{"formula": "monoclinic HfO2", "sg": "P21/c", "case": "substitutional strontium on the hafnium site, spin magnetic moments of 1 and 0 μB in charge states +1 and 0, respectively, metastable in charge state 0", "xc": "r2SCAN + one-dimensional multiphonon theory with HSE06 coupling", "remark": "the host also self-traps holes; from an extrapolated curve; near or past the s-wave limit, so it only shows fast capture; such values missed their lab check badly, and real capture can be far faster", "direct non-radiative multiphonon capture cross-section for holes at 300 K, defect initially in charge state 0 [cm²]": 1.6e-16}
{"formula": "SiHN(C(CH3)(NCH3))(CH3) on a (10-11)-oriented Ru surface", "xc": "rev-vdW-DF2", "remark": "this method missed its lab check; some starts fell apart, so it may be short-lived", "E_form using CH4, NH3, SiH4 and H2 gases as references [eV]": 0.17}
{"formula": "individual Cu atom on a free-standing 1H-WSe2 membrane with a defect cut from its upper face by removing one W and three Se atoms bonded to it", "xc": "HSE06+rVV10 on r2SCAN+rVV10 geometries", "remark": "not checked against measurements; leaving the opening costs more; this method shows no barrier at that structure", "permeation barrier through the sheet from the lower side, relative to the adsorption site where the atom lands [eV]": -0.02}
{"formula": "4H-SiC", "sg": "P63mc", "case": "vacancy of C, 4H polytype, charge +1, spin 1/2, on the quasi-cubic site of C, about Cs symmetry, nucleus: Si with 3 C at 1.86 to 1.90 Å, 3.24 Å from the atom with the most spin, mean of 2 alike", "xc": "PBEsol on HSE06 geometries", "remark": "the isotropic part lacks core polarization", "isotropic hyperfine constant a(²⁹Si) [MHz]": -116, "anisotropic ²⁹Si hyperfine constant b (A∥ = a + 2b) [MHz]": -14.2}
{"formula": "silicon (100) surface, initially bare with p(2×2) buckled dimers, after adsorption of 0.8 × 10¹⁴ HF molecules/cm²", "case": "reaction HF(g) → HF(surface, split or whole), simulation cell with a 1.18 nm² cross-section parallel to the surface", "xc": "r2SCAN+rVV10", "remark": "this method missed its lab check on metals", "mean differential reaction energy over the range from zero to this coverage [eV]": -3.11}
{"formula": "O2 on fluorinated m-ZrO2(-111), surface F density 18.0 × 10¹⁴ cm⁻²", "case": "molecular adsorption, coverage 0.75 nm⁻²", "xc": "rev-vdW-DF2//r2SCAN+rVV10", "remark": "not checked against measurements; the surface is metastable, as it has a lower form", "adsorption energy E_ads (negative = exothermic) [eV]": -0.11}
{"formula": "GeF2⁻ + Cl dissociation channel of electron attachment to an isolated GeF2Cl molecule", "xc": "ωB97M-V//ωB97X-D3(BJ)", "remark": "not checked against measurements", "thermochemical threshold at 0 K [eV]": 0.85}
{"formula": "(010)-oriented freestanding β-Ga2O3 (C2/m) film 10 cation layers thick", "case": "indices for (a, b, c) = (12.2, 3.0, 5.8) Å, 7 H2O(ads) per 69 Å² on each side", "xc": "PBEsol on r2SCAN+rVV10 geometries", "remark": "not checked against measurements; some molecules are loosely bound and turn easily; sensitive to the arrangement of H", "abs(E_vac(top face) − E_vac(bottom face)) [eV]": 0.00}
{"formula": "adsorbed layer of Al atoms on Ir(100)", "case": "1.19 nm² of surface per periodic cell", "xc": "RPBE//rev-vdW-DF2", "remark": "not checked against measurements", "ΔEf per adsorbate at 11.8 nm^-2 vs. Al(s), mean [eV]": -1.32, "ΔEf per adsorbate at 13.4 nm^-2 vs. Al(s), mean [eV]": -1.20}
{"formula": "electron-attachment-induced cleavage of vapor-phase RhOBr into neutral RhO and the atomic bromine anion", "xc": "ωB97M-V//ωB97X-D3(BJ)", "remark": "not checked against measurements", "thermochemical threshold at 0 K [eV]": -0.59}
{"formula": "rearranged form of amorphous SiO2 with F, after replacing 0.7 O per nm² by 2 F each", "case": "removal of one surface atom as SiF4(g), 1.45 nm² cell", "xc": "r2SCAN+rVV10", "remark": "not checked against measurements; an upper bound; one patch of a glass that a learned potential made", "E_removal (easiest site found, any ligands from the surface) [eV]": 3.93}
{"formula": "AlSb", "sg": "F-43m", "case": "Sn on Sb's site, charge -1, no free-carrier scattering", "xc": "PBEsol (partly with r2SCAN force constants) + T-matrix and Boltzmann transport", "remark": "the same calculation in r2SCAN missed its lab check on dopants that give free carriers; the defect's scattering is probably a little low; the change in the bonds probably reaches beyond the atoms calculated", "defect concentration at which κ_latt(300 K) is 10% below its defect-free value [cm⁻³]": 8.4e+19}
{"formula": "clean TiN (100) facet", "case": "MoCl5 adsorbed on a full inhibitor layer of aniline (bound by aniline → C6H6N* + ½ H2; 4.5 per nm²), less one molecule per cell,, 1.78 nm² slab cell, gas phase at 10 Pa", "xc": "transition-state theory on r2SCAN+rVV10", "remark": "not checked against measurements; the adsorbed precursor is ionized, so this holds only at about one per cell; with estimated vibrations", "log10 θ_mol,eq (fractional, non-reactive) at 400 °C": -1.5}
{"formula": "8-formula-unit SrTiO3 perovskite supercell with 4 Ca substituted for Sr", "case": "one quasi-random cell, (001) film at +2% biaxial strain, space group Pm, pseudocubic axes a ≤ b, single domain at 0 K and fixed strain", "xc": "r2SCAN+rVV10 with PBEsol's Born charges and ε∞", "remark": "this method missed its lab check; the perovskite cell's tilts and polarity may come from its cation order; for one orientation of the dopants; the cell is polar, so this may be a frozen ferroelectric's response; omits the quantum motion that keeps real SrTiO3 non-polar", "relative permittivity normal to the film between −1 and +1 MV/cm": 64.4, "induced OOP polarization at a bias field of 1 MV/cm [μC/cm²]": 5.62, "electrostatic energy density stored at 1 MV/cm along the film normal [J/cm³]": 2.81}
{"formula": "single Cu atom adsorbed at the B step edge (triangular microfacet) of Al(111)", "xc": "transition-state theory on r2SCAN+rVV10", "remark": "this method missed its lab check on barriers", "k_edge per path for hopping along the step foot (T = 25 °C) [s⁻¹]": 16000, "k_edge per path for hopping along the step foot (T = 100 °C) [s⁻¹]": 730000, "k_edge per path for hopping along the step foot (T = 250 °C) [s⁻¹]": 5.7e+07, "k_edge per path for hopping along the step foot (T = 400 °C) [s⁻¹]": 6.4e+08}
{"formula": "gas-phase reaction Si(tBu)(NMe2)3 → Si(NMe2)3 + tBu", "xc": "a collision-limit estimate on CCSD(T)//PBE0-D3(BJ)", "remark": "not checked against measurements", "log10 k∞ (s⁻¹), upper bound, 200 °C": -15.6, "log10 k∞ (s⁻¹), upper bound, 300 °C": -9.2, "log10 k∞ (s⁻¹), upper bound, 400 °C": -4.8}